Compound & Symmetry & Method & Volume per atom [A^3/atom] \\
\hline
Be4 Te5 Zn1 & I-4 & r²SCAN+rVV10 & 23.4 \\